| Compound | Space group | Functional | Magnetic moment [Bohr magnetons per atom] |
|---|---|---|---|
| LaFe2SnO6 | P1, no. 1 | r²SCAN+U | 0.10 |